Computed values

With r2SCAN with HSE06 band edges, we obtain for Y incorporated on the Ca sublattice in cotunnite-type CaF2 an unpaired-spin count for q = +1 of 0.00, an unpaired-spin count for q = 0 of 1, an unpaired-spin count for q = -1 of 0.00 and an unpaired-spin count for q = -2 of 1. With r2SCAN+rVV10, we obtain for tetragonal AgBi2Y(0 0 1) (space group P4/nmm, #129) (terminated by a half-occupied layer of Bi over Y) a work function φ of 4.45 eV. Calculations on a Zn vacancy in tetragonal CdSe4Zn3 (space group P-4m2, #115) (2f site at (0.5, 0.5, 0.26)) with HSE06 (remark: further charges may be stable) yield a (0/2+) CTL above the VBM of 0.29 eV, a (0/2+) CTL below the CBM of 1.81 eV, a (1-/0) CTL above the VBM of 0.64 eV, a (1-/0) CTL below the CBM of 1.46 eV, a (2-/1-) CTL above the VBM of 0.68 eV and a (2-/1-) CTL below the CBM of 1.42 eV. With r2SCAN+rVV10 with HSE06 band edges, we obtain for C incorporated on the P sublattice in orthorhombic P2Si (space group Pbam, #55) (4h position, fractional coordinates 0.04, 0.88, 0.5, optimal growth conditions for forming this defect) a defect formation enthalpy with the Fermi energy at midgap of 1.72 eV. Calculations on rhombohedral Br6Cu2Tc (space group R-3, #148) with r2SCAN+rVV10 yield an E_form of -0.48 eV/atom. With r2SCAN, we obtain for a self-trapped hole in CsCdP3O9 (space group Pnma) a polaron self-trapping energy of 0.93 eV, an energy level above the valence band maximum of 2.53 eV and a lattice deformation energy of 1.60 eV. Calculations on NaMnCl5 (space group C2/c) with r2SCAN+U+rVV10 yield a μ0M of 0.22 T and a DOS spin polarization at EF of 100 %. With HSE06, we obtain for interstitial Hf in HfZrO4 (space group P-1) (remark: further charges may be stable) a (0/1+) CTL above the VBM of 4.64 eV and a (0/1+) CTL below the CBM of 0.79 eV.